Calculated properties

r2SCAN run on amorphous GaZnO_x (Ga/Zn = 1/2), Zn atom (bonded to 4 O; 3.27 Å from the defect) at an O vacancy with one H 4.0 Å away (charge -1; as H on metal; the missing O was bonded to 1 Ga and 2 Zn; the metals nearest to the vacant site are Zn at 1.4 Å, Zn at 1.7 Å, Ga at 2.1 Å, Ga at 3.1 Å and Zn at 3.2 Å) (remark: not checked against measurements; a learned potential made the glass; metals trap two of the electrons, and in HSE06 such forms are almost never as stable as charge +1; without the cell's charged background, about 0.2 eV higher per unit of positive charge; with the core hole its sign may differ) finished: ΔE_B(Zn 1s, initial state) with respect to the pristine-film Zn average = -0.13 eV, change in the atom's initial-state Zn 1s binding energy on introducing the defect = 0.28 eV
r2SCAN run on amorphous InZnO_x (In/Zn = 1/2), Zn atom (bonded to 4 O; 3.07 Å from the defect) at interstitial H (charge -1; as a hydroxyl; nearest metals Zn at 2.7 Å, In at 2.7 Å, Zn at 2.8 Å, Zn at 3.1 Å and Zn at 3.1 Å) (remark: not checked against measurements; a learned potential made the glass; it may ionize in a larger cell; metals trap two of the electrons, and in HSE06 such forms are almost never as stable as charge +1; includes a lasting rearrangement of the glass; without the cell's charged background, about 0.2 eV higher per unit of positive charge; with the core hole its sign may differ) finished: ΔE_B(Zn 1s, initial state) with respect to the pristine-film Zn average = 0.68 eV, change in the atom's initial-state Zn 1s binding energy on introducing the defect = 0.05 eV
r2SCAN run on a-In–Ga–Zn–O with cation ratio In:Ga:Zn = 2:1:2, Zn atom (bonded to 4 O; 3.97 Å from the defect) at an O vacancy (charge +2; the missing O was bonded to 1 In, 1 Ga and 1 Zn; nearest metals Zn at 2.7 Å, Zn at 2.7 Å, Ga at 2.8 Å, In at 3.1 Å and Ga at 3.6 Å) (remark: not checked against measurements; a learned potential made the glass; includes a lasting rearrangement of the glass; without the cell's charged background, about 0.2 eV higher per unit of positive charge; with the core hole its sign may differ) finished: ΔE_B(Zn 1s, initial state) with respect to the pristine-film Zn average = 0.15 eV, change in the atom's initial-state Zn 1s binding energy on introducing the defect = 0.26 eV
r2SCAN run on amorphous In-Zn oxide (In:Zn = 1:3), Zn atom (bonded to 4 O; 3.89 Å from the defect) at an O vacancy holding one H (charge +1; as H on metal; the missing O was bonded to 1 In and 3 Zn; nearest metals Zn at 1.8 Å, In at 2.1 Å, Zn at 2.5 Å, Zn at 2.6 Å and Zn at 2.9 Å) (remark: not checked against measurements; a learned potential made the glass; without the cell's charged background, about 0.2 eV higher per unit of positive charge; with the core hole its sign may differ) finished: ΔE_B(Zn 1s, initial state) with respect to the pristine-film Zn average = -0.01 eV, change in the atom's initial-state Zn 1s binding energy on introducing the defect = 0.01 eV